formula, symmetry, method, remark, formation energy from the elements [eV/atom]
monoclinic titanium palladium cobalt silicide (TiPd2CoSi4), No. 6, GGA-PBEsol, -, -0.55
CdGaSbTe, R3m, MS-PBEl, -, -0.26
trigonal hafnium zirconium platinum sulfide (HfZrPtS6), No. 156, PET-OMat-S (machine-learned potential), doubtful: it includes the strain energy of another functional's geometry, -1.16
orthorhombic intermetallic CoPt3Ni4, No. 44, GGA-PBEsol, -, -0.07
trigonal titanium platinum nickel germanide (Ti3Pt2NiGe3), No. 156, PET-OMat-S+D3(BJ) (machine-learned potential), -, -0.79
cubic intermetallic TiAuNiGa, No. 216, r²SCAN, -, -0.37
tetragonal Zr2CoPtCu2In2, No. 115, r²SCAN, -, -0.47
monoclinic Ga5AlN2Sb4, No. 5, DFT-LDA, doubtful: it includes the strain energy of another functional's geometry, -0.23